Compound; Case; Method; Remark; Result
bare C54-phase TiSi₂(001); "tricarbonyl(trimethylenemethane)ruthenium adsorbed on a full inhibitor layer of pyridine (bound by pyridine → C5H4N* + H*; 3.8 per nm²), 1.57 nm² periodic slab, gas held at 10 Pa"; transition-state theory on optB88-vdW//r2SCAN+rVV10; "not checked against measurements; the slab has a lower form; with estimated vibrations"; log₁₀ of the equilibrium fractional surface coverage of the undissociated molecule at 250 °C, reactions excluded -6.6
interfacial Pd in the Cu(111)/Ti-TiN(111) coincidence interface (Ti-terminated TiN); solute at the most open of the Cu sites, 0.66 nm² of interface per solute, matching 4:3 surface unit cells, rotated 30°, TiN at -2.4% and -2.4% strain; r2SCAN; "not checked against measurements; an idealized interface, with no sites tried inside the TiN"; E_seg vs. substitutional solute in bulk Cu (E_seg < 0: segregation favored) -0.26 eV
adsorbate-free W (110) facet; "N atom (in C8H23N4Ti; bonded to 2 C and Ti) of reacted Ti(NMe2)4 (split into C8H23N4Ti (on W) and H (on W)), areal coverage of 0.88 per square nanometer"; r2SCAN ΔSCF on r2SCAN+rVV10 geometries; "not checked against measurements; other products may be lower; the hole is probably overscreened in this small cell; a charge-transfer final state, so the main line may lie higher"; "ΔEB(N 1s) vs. gas-phase Ti[N(CH3)2]4 (N bonded to 2 C and Ti) after adding Φ of the adsorbate-free surface to the Fermi-referenced EB 0.32 eV; final-state (screening) part of the N 1s shift (relative to N bonded to 2 C and Ti in gaseous Ti(NMe2)4, after adding the adsorbate-free surface's work function) -1.79 eV"
formation of IrH(CO)₂ and BH₂OC(CH₃)(CHC(CH₃)(O)) from Ir(acac)(CO)₂ and BH₃ via gas-phase ligand exchange; acac: acetylacetonate; PBE0-D3(BJ)//ωB97X-D3(BJ); not checked against measurements; 298 K reaction enthalpy 1.7 kJ mol⁻¹
hydroxylated monoclinic HfO2(-111), with 2.3 terminal OH and 2.3 bridging OH per nm²; Co atom (bonded to 7 C, and to Hf of the surface) of intact adsorbed CoCp(CO)2, coverage 0.76 per nm²; PBEsol ΔSCF on r2SCAN+rVV10 geometries; "not checked against measurements; a bond of the surface opens; less sure for a transition metal in a compound"; core-level Co 2p3/2 binding-energy shift (relative to Co bonded to 7 C in gaseous CoCp(CO)2) -1.40 eV
the gas-phase dissociative electron attachment e⁻ + WOCl2 → WOCl + Cl⁻; -; r2SCAN-D4//ωB97X-D3(BJ); "not checked against measurements; a ground state's spin is unsure"; thermochemical threshold at 0 K 1.16 eV
Si-O bond scission in Si(CH₃)(OH)₂-OSiH₃ (low-k OSG cluster model) by aqueous HF in the presence of H₃PO₄; 1 M pre-complexed etchant, +3 explicit H2O, associative route; ωB97M-V/SMD//B3LYP-D4; this method missed its lab check; "ΔG of the reactant complex vs. separated reactants (25 °C) 29.8 kJ mol⁻¹; first transition-state free energy with respect to infinitely separated reactants (silicon–fluorine bond formation and hydrogen transfer, 25 °C) 70.8 kJ mol⁻¹; free energy of intermediate 1 (adduct) at 25 °C with respect to the separated reactants 52.6 kJ mol⁻¹; G_rel of intermediate 2 (adduct, 25 °C, reference: reactants at infinite separation) 55.9 kJ mol⁻¹; ΔG(separated reactants → product complex) at 25 °C 16.6 kJ mol⁻¹"
InGaZnO₄ in the amorphous phase; "In atom (neighbours O at 2.13, 2.13, 2.18, 2.21 and 2.21 Å; H at 2.44 Å; nearest metal Zn at 3.13 Å; 1.96 Å from the defect) at an O vacancy holding one H (charge 0; as H on metal; the missing O was bonded to 3 In and 1 Ga; nearest metals Ga at 1.7 Å, In at 2.0 Å, In at 2.3 Å, In at 2.5 Å and Ga at 3.4 Å)"; LAK on r2SCAN geometries; "a learned potential made the glass; this form is never the stable one in HSE06"; "s-orbital spin population in the atom's PAW sphere 0.009 electrons; p contribution to the atom's net spin in its projector augmented-wave (PAW) sphere 0.005 electrons; d-projected spin population within the atomic PAW sphere 0.001 electrons"
pre-reaction complex of the gas-phase insertion MoCl₄ + SiF₂ → Mo(SiClF₂)Cl₃; 2S+1 = 3; ωB97M-V//ωB97X-D3(BJ); not checked against measurements; enthalpy minus the summed enthalpies of the isolated reactants, all at 298 K -28.1 kJ mol⁻¹
free-standing Hf₀.₅Zr₀.₅O₂ slab (parent phase: polar orthorhombic Pca21, orientation: (010), cation layers: 6); polar axis along c, alternating Hf/Zr layers, 1 extra O per 27 Å² on each face, bound as peroxide; r2SCAN+rVV10; "not checked against measurements; the k-mesh can miss a band edge"; "surface ionization potential on the side where the vacuum level lies higher 7.28 eV; ionisation potential referenced to the lower of the two faces' vacuum levels 7.17 eV; depth of the conduction band minimum below the higher of the two surface vacuum levels 3.27 eV; EEA on the low-vacuum-level side of the slab 3.17 eV; calculated band gap Eg (counting any surface states) 4.01 eV"
Si₃N₄ (silicon nitride); Si recoil, β-Si₃N₄ type, single 81 eV recoil event from a site 4-fold coordinated by N, 182-atom simulation cell at 0 K, initial velocity along [-0.9 -0.1 1 -0.09], 56° from head-on with a bonded atom, N lying 3.0 Å along the initial line of flight and 1.3 Å off it; r2SCAN molecular dynamics; -; "displacement of the primary knock-on atom from its lattice site at 3.35 fs 0.77 Å; displacement of the primary knock-on atom from its lattice site at 4.82 fs 1.10 Å; displacement of the primary knock-on atom from its lattice site at 7.38 fs 1.64 Å; displacement of the primary knock-on atom from its lattice site at 11.22 fs 2.38 Å; displacement of the primary knock-on atom from its lattice site at 16.23 fs 3.24 Å; displacement of the primary knock-on atom from its lattice site at 24.22 fs 4.52 Å"
Mo(321) with adsorbed CH₂CCHCCH; -; detailed balance with unit sticking on optB88-vdW//rev-vdW-DF2; the same calculation in rev-vdW-DF2 missed its lab check on binding energies; "lg(k_des/s⁻¹) at T = 200 °C -40.5; lg(k_des/s⁻¹) at T = 300 °C -30.0; lg(k_des/s⁻¹) at T = 400 °C -22.6"
3-atom Ag cluster on the bare α-Al₂O₃(0001) surface; without surface reaction; r2SCAN+rVV10; "this method missed its lab check; the flat form isn't level"; energy of the heaped or upright form less the flat-lying form 0.20 eV
monoclinic HfO2(001) on amorphous SiO2; "O atom (bonded to 1 H at 0.97 Å and 2 Hf at 2.12 to 2.15 Å; bonded to the added H; 0.6 Å into the monoclinic HfO2 from the interface) at an O vacancy with added 2 H (charge +2; 0.9 Å into the monoclinic HfO2 from the interface) in a stack"; PBEsol ΔSCF on HSE06 geometries; "atoms' shifts narrowly missed their lab check; one small model of the interface"; "ΔEB(O 1s) relative to the average inside defect-free monoclinic HfO₂ 2.21 eV; initial-state binding-energy shift ΔE_init of O 1s w.r.t. the interior average of pristine monoclinic-phase HfO₂ 1.34 eV; final-state (screening) contribution to the O 1s binding-energy shift with respect to the mean peak position inside the monoclinic HfO₂ without the defect 0.87 eV"
AsH₃ on Si(100)(2×1) with a single OH and a single H on each dimer, the OH groups aligned on one side of the row; molecular adsorption, coverage 0.85 nm⁻²; r2SCAN+rVV10; -; "d_min(As_ads···H_surf), nonbonded 2.41 Å; maximum adsorption-induced As–H bond length change -0.009 Å"
gas-phase dissociative ionization e⁻ + NbO(OMe)2 → NbO(OMe) + OCH3⁺ (rearranged) + 2 e⁻; -; ωB97M-V//ωB97X-D3(BJ); not checked against measurements; thermochemical threshold at 0 K 12.02 eV